Simulation summary

We ran HSE06 hybrid DFT on W2C3 [Cmcm] and found that its calculated bandgap is 0.00 eV. We ran HSE06 hybrid DFT on MgZr₂In [P4/mmm, #123] and found that its calculated bandgap is 0.00 eV. We ran HSE06 hybrid DFT on CeSnO₄ [P4/mmm, #123] (superlattice, 1/1 stacking) and found that its calculated bandgap is 2.07 eV. When BaAuGa [Pnma, #62] is calculated with HSE06 hybrid DFT, the calculated bandgap is 0.00 eV. When Mg₂YSiGe [Cmmm, #65] (superlattice, 1/1 stacking) is calculated with HSE06 hybrid DFT, the calculated bandgap is 0.00 eV. When LaBrClI [P-1] (2 + 2 superlattice) is calculated with DSH, the calculated bandgap is 4.82 eV. We ran HSE06 hybrid DFT on CsKV₂N₄ [F-43m, #216] and found that its calculated bandgap is 1.28 eV. We ran SCAN on Cs₂MoI₃Br₃ [P3m1, #156] (superlattice, 1/1 stacking) and found that its calculated bandgap is 0.00 eV.